First-principles data

At the r2SCAN ΔSCF on r2SCAN+rVV10 geometries level, a surface Zn atom (bonded to 4 O; 1.3 Å below the adsorbate-free surface's top heavy atom; one of 3 alike) beside reacted HCOOH (split into OH (on Zn) and CHO (on O and Zn)) on hydroxylated wurtzite ZnO(0001), with 5.6 bridging OH per nm² (coverage 0.92 per nm²) (remark: the slab has an unscreened polarization field; the slab's own field lowers the top's lines by roughly 0.2 eV against the substrate's; its calibration, in a metal, may not carry over; other products may be lower) shows a core-level Zn 2p3/2 binding energy (from the vacuum level of the adsorbate-free surface, calibrated to one measured line) of 1024.52 eV.